Calculated properties

- Pt(acac)2–CH<sub>3</sub>CH<sub>2</sub>I–H<sub>2</sub> thermal ALD process for Pt on Pt(111), doses: 10 Pa for 2 s then 100 Pa for 10 s then 100 Pa for 10 s, with 5 s purges, acac: acetylacetonate: a mean-field microkinetic model on optB88-vdW//rev-vdW-DF2 (worse than guessing on published processes) (remark: this model missed its lab check; the model has no sink for the precursor's carbon, so any that stays limits growth; unlimited, CVD-like growth from an endless supply of gas, with solid C favoured) net Pt growth per cycle (400 °C) 3.6 atoms/nm²